Simulation summary

* Y4Ni3Pt in #6, (001) face, top layer Y, then Ni and Pt and, on the other side, top layer Y, then Ni, Ni, Y, Y and Pt: r²SCAN averaged surface energy E_surf 1.44 J m⁻², mean surface stress (f_xx + f_yy)/2 (tension positive) 1.7 N/m
* Gd2ZnO4 in #12, (100) face, top layer O, then O and Gd, from the bulk band edges: HSE06 EA 2.5 eV
* GaCr3HfSe8 in #160, (01-12) face, top layer 2 Se, then CrSe2, from the bulk band edges: HSE06 EA 4.9 eV
* FePt2Zn in #123, (100) face, top layer a half layer of Pt, then FeZn: r²SCAN mean tensile surface stress (τ_11 + τ_22)/2 1.7 N/m
* W2RhIr5 in #38, (011) face, top layer 2 Ir, then WIr: r²SCAN electron work function 5.2 eV
* La10S19 in #86, (101) face, top layer S (out of LaS), then a half layer of S, La (out of LaS) and LaS, from the bulk band edges: HSE06 ionization energy 5.3 eV
* argutite (GeO2), antimony-aluminum pair (SbGe–AlGe): HSE06 complex binding energy for Fermi level at the valence band maximum (> 0 is attractive) 0.23 eV, complex binding energy for Fermi level in the middle of the gap (> 0 is attractive) 0.47 eV, complex binding energy for Fermi level at the conduction band minimum (> 0 is attractive) 0.47 eV, complex binding energy for neutral defects (> 0 is attractive) 3.97 eV
* Sr3W2O9 in #15, vanadium dopant on a tungsten site: DD-RSH-CAM (+3/+2) triple donor level above the valence band 0.06 eV, (+3/+2) triple donor level below the conduction band 5.40 eV, (+2/+1) double donor level above the valence band 1.44 eV, (+2/+1) double donor level below the conduction band 4.02 eV, (+1/0) donor level above the valence band 2.24 eV, (+1/0) donor level below the conduction band 3.22 eV
* Cd0.5Mg0.5GeAs2 in #122, random alloy: HSE06 calculated bandgap 1.0 eV
* Cd4ZnS5 in #160, lithium dopant on a zinc site (LiZn): DD-RSH-CAM (+1/-1) transition level above the valence band 0.84 eV, (+1/-1) transition level below the conduction band 1.94 eV
* LuNi0.75Mn0.25O3 in #62, random alloy: r2SCAN+U average sphere-integrated spin moment magnitude per Mn atom 2.69 μB, average sphere-integrated spin moment magnitude per Ni atom 1.31 μB
* Mg4ZnO5 in #12, hydrogen in an interstitial position (H_{i}): r2SCAN with HSE06 band edges (+1/-1) transition level above the valence band 4.32 eV, (+1/-1) transition level below the conduction band 1.08 eV
* CuTi2S4 in R-3m, (01-12) surface, ending in S over S and Cu: r²SCAN sphere-integrated magnetic moment of the topmost titanium atoms 0.24 μB
* 2H-MoS2 in #194, niobium-carbon pair (NbMo–CS): r²SCAN complex binding energy for (C_{S}–Nb_{Mo})^-1 formed from C_{S}^0 + Nb_{Mo}^-1 (> 0 is attractive) -0.19 eV, complex binding energy for (C_{S}–Nb_{Mo})^-2 formed from C_{S}^-1 + Nb_{Mo}^-1 (> 0 is attractive) -0.69 eV
* In2GaF5 in C2/c, Mg on Ga's site: r2SCAN+rVV10 with HSE06 band edges (remark: further charges may be stable) (0/-1) acceptor level above the valence band 1.03 eV, (0/-1) acceptor level below the conduction band 1.88 eV
* X2 phase Y2SiO5, (110) face, top layer SiO2, then O, from the bulk band edges: HSE06 ionization energy 7.8 eV
* Sc3GaO6 in #148, hydrogen in an interstitial position (H_{i}), under the most favorable growth conditions for the defect: r2SCAN with HSE06 band edges defect formation energy at the valence band maximum (q = +1) -1.77 eV, defect formation energy at the valence band maximum (q = -1) 6.22 eV
* cubic Laves phase LaMg2, (111) face, top layer La, then Mg: r²SCAN electron work function 3.0 eV
* Mo0.119Cr0.881Si2 in P6222, random alloy: HSE06 K-valley conduction band energy relative to the VBM 1.54 eV
* GaSe in #187, iodine dopant on a selenium site (ISe), on the 2g position, fractional coordinates 0, 0, 0.35: r2SCAN+rVV10 with HSE06 band edges unpaired electron count at charge +1 0.00, unpaired electron count at charge 0 1, unpaired electron count at charge -1 0.00
* Ta2O3(TeO3)2 in P21/c, O vacancy, site 4e at 0.28 0.07 0.91, in the growth that favours it most: r2SCAN with HSE06 band edges (remark: further charges may be stable) defect formation energy at the valence band maximum (q = +2) -3.97 eV, defect formation energy at the valence band maximum (q = +1) -0.92 eV, defect formation energy at the valence band maximum (q = 0) 1.54 eV
* WMoS4 in #187, cobalt dopant on a tungsten site (CoW): r2SCAN+rVV10 with HSE06 band edges unpaired electron count at charge 0 3, unpaired electron count at charge -1 4, unpaired electron count at charge -2 5
* Li3NbO4 in I-43m, interstitial Li: r2SCAN with HSE06 band edges (remark: further charges may be stable) (+1/0) donor level above the valence band 4.58 eV, (+1/0) donor level below the conduction band 0.94 eV
* Ag2Zr(SeO3)2F2 in #64, (131) face, top layer F, then SeO2: r²SCAN surface formation energy 0.5 J m⁻²